## glassy SiO2-Al2O3-B2O3-TiO2 (17.7 mol% TiO2, 14.6 mol% Al2O3 and 12 mol% B2O3, balance SiO2)
r2SCAN meta-GGA results
remark: a learned potential made the glass
total dielectric constant (electronic + ionic): 5.527

## Hf₀.₅₂Nb₀.₂₂Ti₀.₁₅Al₀.₁₁O₂.₀₅₅ glass
r2SCAN meta-GGA results
remark: a learned potential made the glass
total dielectric constant (electronic + ionic): 20.144

## amorphous As25Sb14Se61
r2SCAN+rVV10 results
remark: a learned potential made the glass
static dielectric constant (electronic + ionic): 14.6

## amorphous Hf47Si39Al14 oxide
r2SCAN meta-GGA results
remark: a learned potential made the glass
total dielectric constant (electronic + ionic): 10.511

## aluminum lanthanum silicon oxynitride glass (La/(Al+La+Si) = 0.26, Si/(Al+La+Si) = 0.12, N/(N+O) = 0.17)
r2SCAN meta-GGA results
remark: a learned potential made the glass
total dielectric constant (electronic + ionic): 13.301

## Si₀.₄₉B₀.₃₆Ti₀.₁₅O₁.₈₂ glass
r2SCAN meta-GGA results
remark: a learned potential made the glass
total dielectric constant (electronic + ionic): 4.631

## B₀.₄₉Ge₀.₃₉Si₀.₁₂O₁.₇₅₅ glass
r2SCAN meta-GGA results
remark: a learned potential made the glass
total dielectric constant (electronic + ionic): 4.488

## Hf₀.₆₁Al₀.₃₉O₁.₈₀₅ glass
r2SCAN meta-GGA results
remark: a learned potential made the glass
total dielectric constant (electronic + ionic): 15.351

## Si–N–O glass (36.4 at.% Si, 18.2 at.% N and 45.5 at.% O)
r2SCAN meta-GGA results
remark: a learned potential made the glass
total (electronic + ionic) dielectric constant: 4.69
ε∞: 2.55

## Nb₀.₆₃Zr₀.₂₂Ti₀.₁Si₀.₀₅O₂.₃₁₅ glass
r2SCAN meta-GGA results
remark: a learned potential made the glass
total dielectric constant (electronic + ionic): 21.077

## Hf₀.₄₃Al₀.₃₂Ti₀.₂₅O₁.₈₄ glass
r2SCAN meta-GGA results
remark: a learned potential made the glass
total dielectric constant (electronic + ionic): 18.098

## amorphous Mg30Sn28In23Si19 oxide
r2SCAN meta-GGA results
remark: a learned potential made the glass
total dielectric constant (electronic + ionic): 12.338